{"compound": "Ni8CrGe7Te8O48", "space_group": "C2", "method": "r2SCAN+U", "remark": "the magnetic order is undecided", "magnetic moment [Bohr magnetons per atom]": 0.03}